First-principles data

[optB86b-vdW] KNa2Au3P2 (space group R-3m): formation enthalpy = -0.43 eV atom⁻¹
[HSE06+D3] WS2 (space group P6_3/mmc): magnetic moment = 0.00 μ_B/atom
[r²SCAN+rVV10] Mg9Se8I2 (space group R-3m): lowest optical phonon frequency at Γ = 20 cm^-1, highest phonon frequency at Γ with the non-analytical term correction = 331 cm^-1, lowest principal value of static ε_r = 10.76
[r2SCAN meta-GGA] K2SiAs2 (space group Ibam): clamped-ion dielectric permittivity ε(∞) = 5.63
[HSE06+D3] C2H (space group R-3m): calculated minimum direct energy gap = 4.82 eV, ρ_calc = 2.31 g cm⁻³, formation energy with respect to competing phases = 33 meV/atom
[PET-OMAD] Zn4Cu2PdCa2 (space group C2/m): thermal pressure coefficient at room temperature from a machine-learning potential = 2.84 MPa/K
[a learned potential] CaC4O4 (space group C2/m): ΔE (lowest other structure found in a search minus this crystal, both relaxed by MLIP only) = -29 meV/atom
[r²SCAN+rVV10] Zn(OH)F (space group R3m): ρ_calc = 4.22 g cm⁻³, formation energy with respect to competing phases = 28 meV/atom, cohesion energy = 3.76 eV atom⁻¹
[r2SCAN meta-GGA] AgCu5S4 (space group P-4) (remark: the magnetic order is undecided): largest local moment = 0.14 Bohr magnetons, saturation magnetization = 0.08 T, abs((N_↑ − N_↓)/(N_↑ + N_↓)) at E_F = 33 %, energy gain of the FM state over the most stable alternative spin configuration = 1.2 meV per magnetic atom
[r2SCAN meta-GGA] K2Si4O9 (space group C2): formation enthalpy = -2.84 eV atom⁻¹; vs experiment: K2Si4O9 (triclinic, P-1): formation enthalpy -4315.8 kJ/mol (298 K)
[r2SCAN meta-GGA] ZnCu (space group Pnma): magnetic moment = 0.00 μ_B/atom
[r²SCAN, of the electrons alone, at long wavelengths] SrI2 (space group Fm-3m): optical anisotropy Δn = 0.000, refraction index = 1.912; vs experiment: SrI2 (Pbca): refractive index 2.05 (at 435 nm, Eu-doped)